When Ru3NiAl4 (Pmmm) is calculated with DFT-r2SCAN, the electronic DOS in a window of about ±0.4 eV centered on the Fermi energy is 0.521 states/eV per atom.
When rhombohedral NaDySe2 (R-3m, no. 166) is calculated with HISS, the magnetization M is 1.25 Bohr magnetons per atom.
We ran BEEF-vdW on the (110) facet of tetragonal RhCo (P4/mmm, no. 123) (9.2-Å-thick slab) and found that its electronic DOS in a window of about ±0.2 eV centered on the Fermi energy is 1.470 states/eV per atom, its DOS spin polarization near EF is -51.84 % and its maximum local spin moment is 2.077 Bohr magnetons.
We ran DFT-PBEsol on the (10-11) facet of hexagonal YCr6Ge6 (P6/mmm, no. 191) (11.6-Å-thick slab) and found that its work function is 4.61 eV.
When a 2D slab of monoclinic LiH2N (C2/c, no. 15) (3L) is calculated with rVV10, the ionization energy is 4.46 eV.
We ran DFT-r2SCAN on the (100) facet of tetragonal NbPd7 (I4/mmm, no. 139) (5.9-Å-thick slab) and found that its electronic DOS in a window of about ±0.2 eV centered on the Fermi energy is 0.822 states/eV per atom.
When tetragonal ordered Zr0.5Ti0.5GeTe (P4mm, no. 99) is calculated with DFT (LDA), the average volume per atom is 19.7 Å^3/atom.
When a neutral tin vacancy defect (Vac_{Sn}) (4-fold site) in tetragonal Nb4Pt5Sn5 (I-4, no. 82) (28-atom host supercell) is calculated with DFT-PBEsol (remark: doubtful), the net spin magnetic moment per cell is 0.323 Bohr magnetons and the maximum local spin moment is 0.038 Bohr magnetons.
We ran DFT-r2SCAN on a neutral oxygen interstitial (O_{i}) in trigonal Au3Ag7Sn (P3m1, no. 156) (33-atom cell, chemical potentials of the pure elements) (remark: doubtful: a reported test of magnetic order or of stability may not show what is said of it) and found that its formation energy is -0.70 eV.
When RuCoNi (Pmm2) is calculated with DFT-r2SCAN, the electronic DOS in a window of about ±0.2 eV centered on the Fermi energy is 1.022 states/eV per atom, the DOS spin polarization near EF is -35.38 % and the maximum local spin moment is 1.964 Bohr magnetons.
We ran DFT-r2SCAN on Mg2STe (I-42d) and found that its ΔEf is -1.33 eV/atom.
We ran HSE06+D3(BJ) on a 2D slab of rhombohedral Hf2TaSe6 (R-3, no. 148) (layer number N = 1) and found that its computed band gap Eg is 0.00 eV.
We ran PET-OMat-S (machine-learned potential) on the (11-20) facet of hexagonal Ba2AgAuAs2 (P-6m2, no. 187) (6.8-Å-thick slab) and found that its γ_surf is 0.63 J m⁻².
We ran DFT-PBEsol on a (10-10)-cut slab of Nb2IrAl3 (approximately 9 Å thick, indexed in the ordered unit cell, with Cu on the outermost Al sites) and found that its work function is 4.16 eV.
When Sc4Hf3TiIr6 (Cm) is calculated with DFT-PBEsol, the electronic DOS in a window of about ±0.4 eV centered on the Fermi energy is 0.435 states/eV per atom and the alloy formation enthalpy from the R-3m parent compounds Sc2Hf2Ir3 and Sc2Ti2Ir3 is 8.391 meV atom⁻¹.
We ran DFT-r2SCAN on a neutral phosphorus antisite on the arsenic site (P_{As}) (site 3 of 4) in orthorhombic InGa5P2As4 (Pmm2, no. 25) (24-atom cell, chemical potentials of the pure elements) and found that its formation energy is -0.08 eV.